Computed values

Calculations on a neutral O vacancy in K2BiPaO6 (Fm-3m) with DFT (r2SCAN) yield a vacancy-induced Δμ_tot of 0.00 Bohr magnetons.
With r2SCAN+rVV10, we obtain for MgAlSbTe (Pca21) a modulus of elasticity in shear of 20 GPa and an elastic modulus (E) of 53 GPa.
Calculations on TlCl₂ (I4₁/a) with r2SCAN+rVV10 yield a calculated band gap of 2.3 eV.
With r2SCAN+rVV10, we obtain for Tl8Al4Si2Te3Se11 (P1) a volume per atom of 30 Å3/atom.